DFT results

compound	space group	method	result
potassium barium zinc oxide K₂BaZn₂O₄	C2/m	DFT-r2SCAN	nearest neighbours (Zn–O) 1.88 Å; nearest neighbours (Ba–O) 2.65 Å; nearest neighbours (K–O) 2.67 Å
NiCoSb₂S₂	P2₁	DFT-r2SCAN	nearest neighbours (Co–S) 2.34 Å; nearest neighbours (Ni–S) 2.38 Å; nearest neighbours (Co–Sb) 2.51 Å; nearest neighbours (Sb–S) 2.51 Å
C10H20Br2GeS4	P2/c	r2SCAN+rVV10	nearest neighbours (C–H) 1.09 Å; nearest neighbours (C–S) 1.81 Å; nearest neighbours (Ge–Br) 2.48 Å
intermetallic CaYAg₃	Cmcm	DFT-r2SCAN	nearest neighbours (Ag–Ag) 2.67 Å; nearest neighbours (Ca–Ag) 3.06 Å; nearest neighbours (Y–Ag) 3.21 Å
intermetallic Y₂ScNi	Imm2	DFT-r2SCAN	nearest neighbours (Sc–Ni) 2.58 Å; nearest neighbours (Y–Ni) 2.82 Å
PuAgSn	P63/mmc	DFT-r2SCAN	nearest neighbours (Ag–Sn) 2.87 Å; nearest neighbours (Pu–Pu) 3.30 Å
Mn₅Sb(PO₄)₆	P1	r2SCAN+U	nearest neighbours (P–O) 1.49 Å; nearest neighbours (Mn–O) 1.86 Å; nearest neighbours (Sb–O) 1.91 Å
Pr₅B₂C₅	P4/ncc	DFT-r2SCAN	nearest neighbours (B–C) 1.46 Å; nearest neighbours (Pr–C) 2.56 Å
rubidium hafnium oxide Rb₄Hf₅O₁₂	P3̄m1	DFT-r2SCAN	nearest neighbours (Hf–O) 1.96 Å; nearest neighbours (Rb–O) 2.77 Å
C₁₂H₁₈BrN₄O₃Re	P1̄	r2SCAN+rVV10	nearest neighbours (N–H) 1.02 Å; nearest neighbours (H–C) 1.08 Å; nearest neighbours (C–O) 1.16 Å; nearest neighbours (N–C) 1.35 Å; nearest neighbours (Re–C) 1.90 Å; nearest neighbours (H–Br) 2.28 Å
gadolinium silicide Gd₅Si₃	P6₃/mcm	DFT-r2SCAN	nearest neighbours (Gd–Si) 2.93 Å
intermetallic CaAu₂In₅	Immm	DFT-r2SCAN	nearest neighbours (Au–In) 2.73 Å; nearest neighbours (Ca–Au) 3.24 Å
intermetallic MnPtCuZn	F4̄3m	DFT-r2SCAN	nearest neighbours (Mn–Cu) 2.62 Å; nearest neighbours (Mn–Pt) 2.62 Å; nearest neighbours (Pt–Zn) 2.62 Å
quaternary Heusler VFeCoAl	F-43m	DFT-r2SCAN	nearest neighbours (Fe–Al) 2.48 Å; nearest neighbours (V–Co) 2.48 Å; nearest neighbours (V–Fe) 2.48 Å
intermetallic SrCuAl₃	I4mm	DFT-r2SCAN	nearest neighbours (Cu–Al) 2.52 Å; nearest neighbours (Sr–Al) 3.25 Å
intermetallic La₃Y₁₃	Amm2	DFT-r2SCAN	nearest neighbours (Y–Y) 3.57 Å; nearest neighbours (La–Y) 3.59 Å
Rb₄GeTcS₆	P1	r2SCAN+rVV10	nearest neighbours (Ge–S) 2.18 Å; nearest neighbours (Tc–S) 2.18 Å; nearest neighbours (Rb–S) 3.23 Å
intermetallic VCo₅	Cmmm	DFT-r2SCAN	nearest neighbours (Co–Co) 2.46 Å; nearest neighbours (V–Co) 2.48 Å
intermetallic Pd₂AgAu₃In₃	P6̄2m	DFT-r2SCAN	nearest neighbours (Ag–Au) 2.79 Å; nearest neighbours (Pd–Au) 2.79 Å; nearest neighbours (Pd–In) 2.90 Å
intermetallic Ca₂Au₆Sn	P3̄m1	DFT-r2SCAN	nearest neighbours (Au–Sn) 2.74 Å; nearest neighbours (Ca–Au) 3.17 Å
magnesium niobium nitride Mg₂NbN₃	Cmc2₁	DFT-r2SCAN	nearest neighbours (Nb–N) 1.90 Å; nearest neighbours (Mg–N) 2.08 Å
IrSb2	P21/c	DFT-r2SCAN	nearest neighbours (Ir–Sb) 2.61 Å
CsK2TeF	P4/mmm	r2SCAN+rVV10	nearest neighbours (K–F) 2.70 Å; nearest neighbours (Cs–F) 2.79 Å; nearest neighbours (Cs–Te) 3.81 Å
Ga₂GeV₁₂S₂₄	Imm2	DFT-r2SCAN	nearest neighbours (Ge–S) 2.25 Å; nearest neighbours (V–S) 2.28 Å; nearest neighbours (Ga–S) 2.29 Å
potassium thallium magnesium fluoride KTl₂MgF₅	Immm	DFT-r2SCAN	nearest neighbours (Mg–F) 1.94 Å; nearest neighbours (Tl–F) 2.74 Å; nearest neighbours (K–F) 2.90 Å
intermetallic Mg₂Ir₂AgZn₅	P4/mbm	DFT-r2SCAN	nearest neighbours (Ir–Zn) 2.55 Å; nearest neighbours (Mg–Ir) 2.61 Å; nearest neighbours (Ag–Zn) 2.78 Å
intermetallic HfPtAu	P4/mmm	DFT-r2SCAN	nearest neighbours (Pt–Pt) 2.82 Å; nearest neighbours (Au–Au) 2.85 Å; nearest neighbours (Hf–Pt) 2.85 Å; nearest neighbours (Hf–Au) 2.86 Å
Ba₄As₂Te	I4₁/amd	r2SCAN+rVV10	nearest neighbours (Ba–As) 3.17 Å; nearest neighbours (Ba–Te) 3.47 Å
intermetallic CaRhBi₂	P4/nmm	r2SCAN+rVV10	nearest neighbours (Rh–Bi) 2.71 Å; nearest neighbours (Bi–Bi) 3.20 Å; nearest neighbours (Ca–Rh) 3.26 Å
C6H4Cl2N2O2	P21/c	r2SCAN+rVV10	nearest neighbours (H–N) 1.01 Å; nearest neighbours (C–H) 1.08 Å; nearest neighbours (O–N) 1.24 Å; nearest neighbours (C–N) 1.34 Å; nearest neighbours (C–C) 1.37 Å; nearest neighbours (C–Cl) 1.72 Å
Ca₂AmSbO₆	Pc	DFT-r2SCAN	nearest neighbours (Sb–O) 1.98 Å; nearest neighbours (Ca–O) 2.27 Å; nearest neighbours (Am–O) 2.31 Å
silver iridium sulfide AgIr₄S₈	C2/m	DFT-r2SCAN	nearest neighbours (Ir–S) 2.30 Å; nearest neighbours (Ag–S) 2.48 Å